{"formula": "rhombohedral As2Te3", "xc": "perturbation theory (r²SCAN)", "electronic dielectric constant supplied to AMSET": 46.8}
{"formula": "rock-salt BaTe", "sg": "Fm-3m", "xc": "perturbation theory (r²SCAN)", "electronic dielectric constant supplied to AMSET": 5.4}
{"formula": "CuHg2AlTe4", "sg": "#82", "case": "temperature: 900, bands: hse06, carriers: electrons, doping: 19", "xc": "perturbation theory (r²SCAN)", "electronic dielectric constant supplied to AMSET": 11.4}
{"formula": "CuMgAuSiTe4", "sg": "#82", "xc": "perturbation theory (r²SCAN)", "electronic dielectric constant supplied to AMSET": 10.2}
{"formula": "BaIn4Se7", "sg": "#31", "xc": "perturbation theory (r²SCAN)", "electronic dielectric constant supplied to AMSET": 6.6}
{"formula": "BeZnSi2P4", "sg": "#82", "xc": "perturbation theory (r²SCAN)", "electronic dielectric constant supplied to AMSET": 9.1}
{"formula": "Ag2ZnIn2S5", "sg": "#8", "xc": "perturbation theory (r²SCAN)", "electronic dielectric constant supplied to AMSET": 6.5}
{"formula": "SrGa2As2", "sg": "#10", "case": "temperature: 300, bands: hse06, carriers: electrons, doping: 18", "xc": "perturbation theory (r²SCAN)", "electronic dielectric constant supplied to AMSET": 11.6}
{"formula": "CuGaGeTe4", "sg": "#82", "xc": "perturbation theory (r²SCAN)", "electronic dielectric constant supplied to AMSET": 12.8}
{"formula": "Sr3P4", "sg": "#43", "case": "temperature: 900, bands: hse06, carriers: holes, doping: 19", "xc": "perturbation theory (r²SCAN)", "electronic dielectric constant supplied to AMSET": 8.2}
{"formula": "CdAlSbTe", "sg": "#160", "xc": "perturbation theory (r²SCAN)", "electronic dielectric constant supplied to AMSET": 9.0}
{"formula": "Mg4Te3Se", "sg": "P-4m2", "xc": "perturbation theory (r²SCAN)", "electronic dielectric constant supplied to AMSET": 4.8}